First-principles data

S at the Σ3 (111)[1-10] symmetric tilt grain boundary (coherent twin) in fcc Cu (substituting for Cu, 6.02 solute atoms per nm²) was studied in r2SCAN (remark: the solute's site lies off the boundary plane), where its smallest distance between an sulfur atom and any copper atom equals 2.53 Å, its Bader charge on the sulfur solute equals -0.72 e and its expansion normal to the boundary relative to the clean boundary equals 0.16 Å.